Simulation summary

shorted metal-ferroelectric-metal structure of Pca2_1 Hf0.5Zr0.5O2(001) with Ti-terminated TiN(111) as top and bottom electrodes, 8 cation planes thick, ordered alloy, rock-salt TiN strained to fit the film, abrupt single-domain model, polarization counted from cubic fluorite, with Y in place of all the outermost cations and 1/2 O removed for each outermost cation at its top interface, polarized away from the top interface, at the interface that the polarization points toward
functional: r²SCAN+rVV10
remark: not checked against measurements; the film became distorted at an interface; the film reconstructed here
areal density of contacts from the film's O to the electrode's Ti: 22.7 per nm²
shortest length of contacts from the film's O to the electrode's Ti: 2.08 Å
mean length of contacts from the film's O to the electrode's Ti: 2.18 Å
areal density of contacts from the film's Hf to the electrode's Ti: 12.6 per nm²
shortest length of contacts from the film's Hf to the electrode's Ti: 2.87 Å
mean length of contacts from the film's Hf to the electrode's Ti: 3.28 Å